{"compound": "stannite copper cadmium germanium selenide", "space_group": "I-42m, no. 121", "system": "negative charge carriers (e⁻)", "method": "HSE06 + SOC", "absolute Seebeck coefficient S(T = 300 K) at doping level N = 1e+18 cm⁻³ [uV/K]": -205, "absolute Seebeck coefficient S(T = 300 K) at doping level N = 1e+19 cm⁻³ [uV/K]": -68, "absolute Seebeck coefficient S(T = 300 K) at doping level N = 1e+20 cm⁻³ [uV/K]": -33}
{"compound": "AsSeTe", "space_group": "C2/m, no. 12", "method": "HSE06 + SOC", "σ/τ (no doping, third principal direction, T = 300 K) [×10¹⁸ per Ω m s]": 0.00011, "σ/τ (no doping, third principal direction, T = 600 K) [×10¹⁸ per Ω m s]": 0.030, "σ/τ (no doping, third principal direction, T = 900 K) [×10¹⁸ per Ω m s]": 0.30}